Computed values

elementary step CCCHCHCHCO* + * → CHCHCHCC* + CO* on Ir(100); RPBE//rev-vdW-DF2 (remark: not checked against measurements); reaction energy at infinite separation of the adsorbed species: -1.36 eV